Computed values

PBE+D3 run on CeAgSn in #186 finished: largest single-site spin moment (m_max) = 0.777 μ_B
rev-vdW-DF2 run on ZnGe₂Sn₃O₆ in #99 finished: V/N = 16.5 A^3/atom